TaMo8 in I4/mmm, at 3 GPa; WC; theoretical energy band gap: 0.00 eV
TlLuS2 in R-3m, #166; SCAN; theoretical energy band gap: 1.38 eV
NbTaSr2O7 in Cm, #8, -3% biaxial strain parallel to (001); DFT (r2SCAN); theoretical energy band gap: 4.73 eV
CaRu2Al3 in P4/mmm; DFT (r2SCAN); theoretical energy band gap: 0.00 eV
MgCdZn2O4 in Cmmm, +1.5% shear strain between [010] and [001]; DFT (LDA); theoretical energy band gap: 0.89 eV
GeNbSi2C3Sn in Cm, #8; hybrid DFT (HSE06); theoretical energy band gap: 0.00 eV
CdMg4STe4 in Imm2; HSE12; theoretical energy band gap: 2.79 eV
V2Rh in Fd-3m; DFT (PBEsol); theoretical energy band gap: 0.00 eV
LuAt3 in Cmcm, #63, fixed LaAt3 cell; r2SCAN+D3(BJ); theoretical energy band gap: 1.80 eV
ZnTi2La in P4mm, #99; HSE03+SOC; theoretical energy band gap: 0.00 eV
PdY2Te in R3m, #160; HSE12; theoretical energy band gap: 0.00 eV
PdPt in P-6m2, #187; HSE12; theoretical energy band gap: 0.00 eV
ordered Ga0.5Al0.5N in Pmmn, #59, under +3% shear between [010] and [001]; DD-RSH-CAM; theoretical energy band gap: 4.07 eV
Au8Ni in I4/mmm, #139; HSE03; theoretical energy band gap: 0.00 eV
AuCuTlRbI4 in C2, #5, -1% uniaxial deformation along [100]; HSE12s (remark: doubtful: the k-points may have missed a band edge, or a crossing of bands); theoretical energy band gap: 3.85 eV
BaGa6 in P4/mmm; HSEsol; theoretical energy band gap: 0.00 eV